At the TASK level, cubic ScNi$_2$Ga (Fm-3m, no. 225) (remark: not checked against measurements) shows a product ρλ of resistivity and mean free path (constant mean free path) of 8.73 ×10⁻¹⁶ Ω m².
At the GGA-PBEsol level, cubic LiAg$_2$Al (Fm-3m, no. 225) (r2SCAN structure) shows a product ρλ of resistivity and mean free path (constant mean free path) of 8.76 ×10⁻¹⁶ Ω m².
At the HSE level, BaIr2P2 (I4/mmm) (r2SCAN structure) shows a product ρλ of resistivity and mean free path (constant mean free path, along a) of 15.1 ×10⁻¹⁶ Ω m², a product ρλ of resistivity and mean free path (constant mean free path, along c) of 15.7 ×10⁻¹⁶ Ω m² and a product ρλ of resistivity and mean free path (constant mean free path, from the conductivity's mean over directions) of 15.3 ×10⁻¹⁶ Ω m².
At the r2SCAN with spin–orbit coupling level, monoclinic LaRuSi$_2$ (P2$_1$/m, no. 11) (r2SCAN structure, axes b < a < c) shows a product ρλ of resistivity and mean free path (constant mean free path, from the conductivity's mean over directions) of 21.0 ×10⁻¹⁶ Ω m².
According to HSE, L12 TiRh$_3$ (remark: not checked against measurements) has a product ρλ of resistivity and mean free path (constant mean free path) of 7.84 ×10⁻¹⁶ Ω m².
According to r2SCAN with spin–orbit coupling, orthorhombic Y$_2$ReC$_2$ (Pnma, no. 62) (r2SCAN structure, axes b < a < c) has a product ρλ of resistivity and mean free path (constant mean free path, along a) of 22.2 ×10⁻¹⁶ Ω m², a product ρλ of resistivity and mean free path (constant mean free path, along b) of 30.5 ×10⁻¹⁶ Ω m², a product ρλ of resistivity and mean free path (constant mean free path, along c) of 36.4 ×10⁻¹⁶ Ω m² and a product ρλ of resistivity and mean free path (constant mean free path, from the conductivity's mean over directions) of 28.5 ×10⁻¹⁶ Ω m².
According to r2SCAN with spin–orbit coupling, cubic Li$_2$AuGe (F-43m, no. 216) (r2SCAN structure) has a product ρλ of resistivity and mean free path (constant mean free path) of 11.3 ×10⁻¹⁶ Ω m².
At the RPBE level, Al3Ni (Pnma) (remark: not checked against measurements) shows a product ρλ of resistivity and mean free path (constant mean free path, along a) of 18.6 ×10⁻¹⁶ Ω m², a product ρλ of resistivity and mean free path (constant mean free path, along b) of 12.2 ×10⁻¹⁶ Ω m², a product ρλ of resistivity and mean free path (constant mean free path, along c) of 15.9 ×10⁻¹⁶ Ω m² and a product ρλ of resistivity and mean free path (constant mean free path, averaged over directions) of 15.1 ×10⁻¹⁶ Ω m².